Calculated properties

Task: estimate the DFT-r2SCAN result for Ba2Sr2P2O [I4/mmm] (remark: without LO-TO splitting).
Answer: highest zone-center phonon frequency 341 cm⁻¹